{"formula": "NbRh3Ga2", "sg": "P4/mmm", "xc": "MS-PBEl", "electronic density of states near the Fermi level (within about 0.2 eV) [states/eV per atom]": 0.313}
{"formula": "HfMn2Ti8Zr", "sg": "P-1, #2", "xc": "PET-OMat-S (machine-learned potential)", "formation enthalpy [eV/atom]": -0.09}